Computed values

- cubic PPd2 [Fm-3m, #225], (110) surface plane, 10.0 Å slab: hybrid DFT (HSE06) work function 4.73 eV
- monoclinic Pt2Sb3Sn [Pm, #6]: PET-MAD-S 1.6 (machine-learned potential) bulk modulus 91 GPa
- tetragonal AgAsCu2S4 [I-42m, #121], neutral point defect S(As), supercell of 40 atoms: HISS calculated gap between filled and empty levels 0.891 eV, net spin moment of the cell 1 μB, largest spin moment on one atom 0.153 μB
- orthorhombic GePtYb [Pnma, #62]: HISS density of states within about 0.4 eV of the Fermi level 0.397 states/eV per atom
- trigonal NbS3Se5W3 [P3m1, #156], point defect N(S) (site 1 of 3), 1/9 substitution: optB88-vdW density of states within about 0.4 eV of the Fermi level 0.316 states/eV per atom
- rhombohedral As2Cu3KRb2 [R-3m, #166]: DFT (LDA) calculated band gap 1.27 eV
- rhombohedral CoNi3Pt [R3m, #160], (11-20) surface plane, 7.7 Å slab: DFT (LDA) (remark: doubtful: it includes the strain energy of another functional's geometry) surface energy 2.93 J/m2
- anti-ThCr2Si2-type BiLa2O2, point defect Re(Bi), 1/5 substitution: hybrid DFT (HSE06) density of states within about 0.4 eV of the Fermi level 0.028 states/eV per atom, spin polarisation near the Fermi level 22.20 %, net spin moment of the cell 3 μB, largest spin moment on one atom 2.775 μB